Simulation summary

Formula; System; Method; Remark; a_iso (27Al, atom with the most spin, q = -1) [MHz]
near-interface oxygen vacancy in a-Al2O3/a-SiO2; at a depth of 5.2 Å in amorphous Al2O3 from interface 1, 4-fold coordinated by Al; HSE; "one site in one model; this method missed its lab check"; 310.8